Calculated properties

formula, symmetry, case, method, energy relative to the unstrained cell [meV/atom], "mean in-plane stress, positive in tension [GPa]"
ZrB12, Fm-3m, +2% biaxial strain in the (001) plane, MACE-MPA-0 (machine-learned potential), 7.328, 7.435